First-principles data

Q: What does r2SCAN+rVV10 give for the band of the bend of CH bonded to two C and Mo (the 6th highest in wavenumber of 6 such; 2 modes per cell) at the reacting site after the step aniline → NHPh* + H* (aniline dissociates at a bond to H) on bare Mo(110) (1.1 nm² cell) (remark: the product may have lower forms)?
A: The proportion of the band due to the named motion is 77 %.

Task: estimate the r2SCAN+rVV10 result for the band of the Hf-O stretch of OH bonded to Hf (one mode per cell) at the reacting site after the step (O)2Hf(NEtMe)2* + H2O → (O)2Hf(NEtMe)(OH)* + HNEtMe (earlier: Hf(NEtMe)4 binds at O-H and loses NEtMe as HNEtMe, then the grafted group loses NEtMe as HNEtMe to another O-H) on a-SiO₂ with 4.1 surface OH sites per nm² (simulation cell of 1.5 nm²) (remark: one small patch, and a learned potential made the glass; the product may have lower forms; less sure, as it couples to atoms that were held).
Answer: proportion of the band due to the named motion 77 %